formula & system & method & remark & initial-state contribution to the O 1s binding energy shift from the average over O atoms in the defect-free film [eV] & initial-state oxygen 1s core-electron binding energy minus that of the same atom without the defect [eV] \\
\hline
a-InGaZnO₄ (cooling rate 3 K/ps) & O atom (of a hydroxyl; neighbours In at 2.13 Å (which has 6 O), Zn at 2.29 Å (5 O), In at 2.35 Å (6 O); H at 1.002 Å; 1.0 Å from the defect) at interstitial H (charge -1; as a hydroxyl; nearest metals Ga at 2.4 Å, Zn at 2.6 Å, Ga at 2.6 Å, In at 2.7 Å and In at 2.9 Å) & r2SCAN & not checked against measurements; a learned potential made the glass; metals trap two of the electrons, and in HSE06 such forms are almost never as stable as charge +1; includes a lasting rearrangement of the glass; without the cell's charged background, about 0.2 eV higher per unit of positive charge; with the core hole its sign may differ & -0.05 & 0.15 \\